DFT results

Task: estimate the r2SCAN+SOC result for Mo2TaW3 [Cmm2].
Answer: cell volume per atom 16 Å³/atom

Task: estimate the HSE06 result for Hg3K6O [C2/m] (at 3 GPa) (remark: doubtful: it relaxed to a cell whose proportions differ from the given one's by over 8%).
Answer: cell volume per atom 31 Å³/atom